At the r2SCAN level, O vacancy with added S near the amorphous Al2O3/amorphous InGa3Zn2O8 interface (0.3 Å into the a-InGa3Zn2O8 from interface 1) (remark: one site in one model; includes a wider rearrangement of the stack; not checked against measurements) shows a binding energy (positive if bound) relative to a free S atom (charge +1 before and after) of 2.71 eV.
At the r2SCAN level, O vacancy with added S near the amorphous HfO2/amorphous In2O3 interface (0.6 Å into the a-In2O3 from interface 1) (remark: one site in one model; includes a wider rearrangement of the stack; not checked against measurements) shows a binding energy (positive if bound) relative to a free S atom (charge +1 before and after) of 2.79 eV.
At the HISS level, an O vacancy with added S near the interface of amorphous Al2O3 on amorphous InGaZnO4 (1.2 Å into the amorphous Al2O3 from interface 1) (remark: one site in one model; includes a wider rearrangement of the stack; a lower structure may be missing; not checked against measurements) shows a binding energy (positive if bound) relative to a free S atom (charge +2 before and after) of 0.11 eV, a binding energy (positive if bound) relative to a free S atom (Fermi level at the VBM of amorphous InGaZnO4) of 0.11 eV, a binding energy (positive if bound) relative to a free S atom (Fermi level at mid-gap of amorphous InGaZnO4) of 0.40 eV and a binding energy (positive if bound) relative to a free S atom (Fermi level at the CBM of amorphous InGaZnO4) of 3.96 eV.
According to HISS, O vacancy with added S near the amorphous SiO2/amorphous InGaZnO4 interface (model 2) (0.5 Å into the a-InGaZnO4 from interface 1) (remark: one site in one model; includes a wider rearrangement of the stack; a lower structure may be missing; not checked against measurements) has a binding energy (positive if bound) relative to a free S atom (charge +2 before and after) of 2.16 eV and a binding energy (positive if bound) relative to a free S atom (Fermi level at mid-gap of amorphous InGaZnO4) of 2.16 eV.